Calculated properties

Calculations on an In atom (bonded to 6 O; 2.88 Å from the defect) at interstitial H (charge -1; as a hydroxyl; nearest metals Ga at 2.3 Å, In at 2.4 Å, In at 2.6 Å, Zn at 2.7 Å and In at 2.9 Å) in amorphous indium gallium zinc oxide with an atomic ratio of In:Ga:Zn = 2:1:2 with LAK on r2SCAN geometries (remark: such values missed their lab check, which had only other elements; a learned potential made the glass; metals trap two of the electrons, and in HSE06 such forms are almost never as stable as charge +1) yield a ¹¹⁵In quadrupole coupling C_Q (eQV_zz/h) of 152 MHz.

Calculations on an In atom (bonded to 6 O at 2.09 to 2.52 Å) in low-density amorphous InGaZnO4 (5.53 g/cm³) (undefected host, quenched structure no. 6) with r2SCAN meta-GGA (remark: such values missed their lab check, which had only other elements; a learned potential made the glass) yield a ¹¹⁵In quadrupole coupling C_Q (eQV_zz/h) of 226 MHz and an EFG asymmetry parameter η of 0.50.

Calculations on an In atom (bonded to 6 O; 3.53 Å from the defect) at interstitial H (charge -1; as H on metal; nearest metals In at 1.9 Å, Zn at 1.9 Å, Zn at 3.0 Å, In at 3.1 Å and In at 3.3 Å) in amorphous In-Ga-Zn oxide (In:Ga:Zn = 5:1:6) with HSE06 on r2SCAN geometries (remark: such values missed their lab check, which had only other elements; a learned potential made the glass; usually not the lowest form at this charge) yield a ¹¹⁵In quadrupole coupling C_Q (eQV_zz/h) of -138 MHz.

With LAK on r2SCAN geometries, we obtain for an In atom (bonded to 6 O; 2.66 Å from the defect) (the lower in coupling of 2 such) at an O vacancy holding two H (charge +2; as one H on metal and a hydroxyl; the missing O was bonded to 4 In; nearest metals In at 2.0 Å, In at 2.3 Å, In at 2.4 Å, In at 3.0 Å and In at 3.7 Å) in non-crystalline In2O3 (remark: such values missed their lab check, which had only other elements; a learned potential made the glass) a ¹¹⁵In quadrupole coupling C_Q (eQV_zz/h) of -164 MHz.

Calculations on an In atom (bonded to 5 O; 3.13 Å from the defect) at interstitial H (charge +1; as a hydroxyl; nearest metals Zn at 2.4 Å, Zn at 2.5 Å, Zn at 2.6 Å, In at 2.7 Å and Zn at 2.8 Å) in amorphous ternary oxide containing indium and zinc in a mole ratio of 1 to 3 with HSE06 on r2SCAN geometries (remark: such values missed their lab check, which had only other elements; a learned potential made the glass; includes a lasting rearrangement of the glass) yield a ¹¹⁵In quadrupole coupling C_Q (eQV_zz/h) of 101 MHz.

With LAK on r2SCAN geometries, we obtain for an In atom (bonded to 6 O; 3.63 Å from the defect) at interstitial H (charge -1; as H on metal; nearest metals Zn at 1.7 Å, Zn at 1.7 Å, Zn at 1.8 Å, Zn at 2.8 Å and In at 3.2 Å) in amorphous ternary oxide containing indium and zinc in a mole ratio of 1 to 2 (remark: such values missed their lab check, which had only other elements; a learned potential made the glass; it may ionize in a larger cell; usually not the lowest form at this charge) a ¹¹⁵In quadrupole coupling C_Q (eQV_zz/h) of 302 MHz.

Calculations on an In atom (bonded to 6 O; 3.17 Å from the defect) at interstitial H (charge -1; as a hydroxyl; nearest metals In at 2.6 Å, In at 2.8 Å, Zn at 2.8 Å, In at 2.9 Å and Zn at 3.0 Å) in amorphous indium gallium zinc oxide with an atomic ratio of In:Ga:Zn = 4:2:3 with r2SCAN meta-GGA (remark: such values missed their lab check, which had only other elements; a learned potential made the glass; it may ionize in a larger cell; metals trap two of the electrons, and in HSE06 such forms are almost never as stable as charge +1) yield a ¹¹⁵In quadrupole coupling C_Q (eQV_zz/h) of 243 MHz and an EFG asymmetry parameter η of 0.15.

With r2SCAN meta-GGA, we obtain for an In atom (bonded to 5 O; 3.07 Å from the defect) at an O vacancy holding one H (charge +1; as H on metal; the missing O was bonded to 3 In and 1 Ga; nearest metals In at 2.2 Å, In at 2.2 Å, In at 2.3 Å, Ga at 2.4 Å and In at 3.1 Å) in amorphous indium gallium zinc oxide with an atomic ratio of In:Ga:Zn = 4:1:1 (remark: such values missed their lab check, which had only other elements; a learned potential made the glass) a ¹¹⁵In quadrupole coupling C_Q (eQV_zz/h) of -79 MHz and an EFG asymmetry parameter η of 0.26.

Calculations on an In atom (bonded to 5 O; 3.53 Å from the defect) at interstitial H (charge +1; as a hydroxyl; nearest metals In at 2.8 Å, Ga at 2.9 Å, In at 2.9 Å, In at 3.1 Å and In at 3.1 Å) in amorphous ternary oxide containing indium and gallium in a mole ratio of 3 to 1 with LAK on r2SCAN geometries (remark: such values missed their lab check, which had only other elements; a learned potential made the glass; includes a lasting rearrangement of the glass) yield a ¹¹⁵In quadrupole coupling C_Q (eQV_zz/h) of 99 MHz.

Calculations on an In atom (bonded to 5 O; 3.06 Å from the defect) at interstitial H (charge +1; as a hydroxyl; nearest metals Ga at 2.4 Å, Ga at 2.5 Å, Ga at 2.6 Å, Ga at 2.6 Å and In at 2.7 Å) in amorphous indium gallium zinc oxide with an atomic ratio of In:Ga:Zn = 1:4:1 with r2SCAN meta-GGA (remark: such values missed their lab check, which had only other elements; a learned potential made the glass) yield a ¹¹⁵In quadrupole coupling C_Q (eQV_zz/h) of -355 MHz and an EFG asymmetry parameter η of 0.60.

With HSE06 on r2SCAN geometries, we obtain for an In atom (bonded to 5 O; 3.74 Å from the defect) at an O vacancy holding two H (charge 0; as two H on metals; the missing O was bonded to 2 In and 2 Zn; nearest metals In at 2.1 Å, Zn at 2.2 Å, Zn at 2.3 Å, In at 2.3 Å and Zn at 3.3 Å) in amorphous ternary oxide containing indium and zinc in a mole ratio of 2 to 1 (remark: such values missed their lab check, which had only other elements; a learned potential made the glass) a ¹¹⁵In quadrupole coupling C_Q (eQV_zz/h) of 213 MHz.

Calculations on an In atom (bonded to 5 O at 2.07 to 2.18 Å) (the lower in coupling of 2 such) in amorphous indium gallium zinc oxide with an atomic ratio of In:Ga:Zn = 3:1:2 (undefected host, quenched structure no. 5) with r2SCAN with semicore states (remark: such values missed their lab check, which had only other elements; a learned potential made the glass) yield a ¹¹⁵In quadrupole coupling C_Q (eQV_zz/h) of 171 MHz.

With LAK on r2SCAN geometries, we obtain for an In atom (with a share of the trapped electrons; neighbours O at 2.08, 2.17, 2.18 and 2.22 Å; nearest metal Zn at 2.65 Å; 1.86 Å from the defect) at an O vacancy (charge 0; the missing O was bonded to 3 In and 1 Zn; nearest metals Zn at 1.8 Å, In at 1.9 Å, In at 2.1 Å, In at 2.2 Å and In at 3.6 Å) in amorphous indium gallium zinc oxide with an atomic ratio of In:Ga:Zn = 2:1:1 (remark: such values missed their lab check, which had only other elements; a learned potential made the glass; includes a lasting rearrangement of the glass) a ¹¹⁵In quadrupole coupling C_Q (eQV_zz/h) of -199 MHz and an EFG asymmetry parameter η of 0.72.

With HSE06 on r2SCAN geometries, we obtain for an In atom (bonded to 5 O; 3.90 Å from the defect) at interstitial H (charge +1; as a hydroxyl; nearest metals Zn at 2.4 Å, In at 2.7 Å, In at 2.9 Å, In at 2.9 Å and In at 2.9 Å) in amorphous indium gallium zinc oxide with an atomic ratio of In:Ga:Zn = 5:1:3 (remark: such values missed their lab check, which had only other elements; a learned potential made the glass; includes a lasting rearrangement of the glass) a ¹¹⁵In quadrupole coupling C_Q (eQV_zz/h) of -321 MHz.

With LAK on r2SCAN geometries, we obtain for an In atom (bonded to 5 O; 3.88 Å from the defect) at interstitial H (charge -1; as H on metal; nearest metals Ga at 1.5 Å, Zn at 2.5 Å, In at 2.5 Å, Ga at 3.0 Å and Zn at 3.4 Å) in amorphous indium gallium zinc oxide with an atomic ratio of In:Ga:Zn = 1:3:2 (remark: such values missed their lab check, which had only other elements; a learned potential made the glass; usually not the lowest form at this charge) a ¹¹⁵In quadrupole coupling C_Q (eQV_zz/h) of 397 MHz.

Calculations on an In atom (bonded to 6 O; 3.96 Å from the defect) at an O vacancy holding one H (charge +1; as H on metal; the missing O was bonded to 1 In and 3 Zn; nearest metals Zn at 1.9 Å, In at 1.9 Å, Zn at 2.1 Å, Zn at 2.6 Å and Zn at 3.3 Å) in amorphous ternary oxide containing indium and zinc in a mole ratio of 1 to 1 with LAK on r2SCAN geometries (remark: such values missed their lab check, which had only other elements; a learned potential made the glass) yield a ¹¹⁵In quadrupole coupling C_Q (eQV_zz/h) of -167 MHz.

Calculations on an In atom (bonded to 6 O at 2.10 to 2.36 Å) in amorphous ternary oxide containing indium and zinc in a mole ratio of 5 to 1 (undefected host, quenched structure no. 1) with HSE06 on r2SCAN geometries (remark: such values missed their lab check, which had only other elements; a learned potential made the glass) yield a ¹¹⁵In quadrupole coupling C_Q (eQV_zz/h) of 202 MHz.

With LAK on r2SCAN geometries, we obtain for an In atom (bonded to 6 O; 3.38 Å from the defect) at interstitial H (charge -1; as a hydroxyl; nearest metals In at 2.4 Å, In at 2.5 Å, In at 2.9 Å, Ga at 2.9 Å and Ga at 3.3 Å) in amorphous indium gallium zinc oxide with an atomic ratio of In:Ga:Zn = 3:1:1 (remark: such values missed their lab check, which had only other elements; a learned potential made the glass; metals trap two of the electrons, and in HSE06 such forms are almost never as stable as charge +1) a ¹¹⁵In quadrupole coupling C_Q (eQV_zz/h) of 182 MHz.

Calculations on an In atom (bonded to 6 O; 3.26 Å from the defect) at interstitial H (charge -1; as a hydroxyl; nearest metals In at 2.5 Å, Ga at 2.5 Å, In at 2.6 Å, In at 2.6 Å and In at 2.9 Å) in amorphous ternary oxide containing indium and gallium in a mole ratio of 2 to 1 with HSE06 on r2SCAN geometries (remark: such values missed their lab check, which had only other elements; a learned potential made the glass; it may ionize in a larger cell; metals trap two of the electrons, and in HSE06 such forms are almost never as stable as charge +1; includes a lasting rearrangement of the glass) yield a ¹¹⁵In quadrupole coupling C_Q (eQV_zz/h) of 263 MHz.

Calculations on an In atom (bonded to 5 O; 3.45 Å from the defect) at interstitial H (charge +1; as a hydroxyl; nearest metals Zn at 2.5 Å, Zn at 2.5 Å, Zn at 2.6 Å, Zn at 2.7 Å and Ga at 3.2 Å) in amorphous indium gallium zinc oxide with an atomic ratio of In:Ga:Zn = 1:1:4 with HSE06 on r2SCAN geometries (remark: such values missed their lab check, which had only other elements; a learned potential made the glass) yield a ¹¹⁵In quadrupole coupling C_Q (eQV_zz/h) of -268 MHz.

Calculations on an In atom (bonded to 6 O at 2.08 to 2.31 Å) in amorphous ternary oxide containing indium and gallium in a mole ratio of 1 to 1 (undefected host, quenched structure no. 3) with HSE06 on r2SCAN geometries (remark: such values missed their lab check, which had only other elements; a learned potential made the glass) yield a ¹¹⁵In quadrupole coupling C_Q (eQV_zz/h) of -156 MHz.